r2SCAN+rVV10 gives a surface Ti atom (bonded to 5 N, and to O of the adsorbate; 0.2 Å above the adsorbate-free surface's top heavy atom) beside the adsorbed product of the step Ti(OiPr)4 → Ti(OiPr)3* + OiPr* on bare, unpassivated (100) TiN (coverage 0.86 per nm²) (remark: not fully relaxed in its magnetic state; the product may have lower forms) a shortest bond length Ti-N of 2.07 Å, a longest bond length Ti-N of 2.27 Å and a bond length Ti-O (to the adsorbate) of 1.90 Å.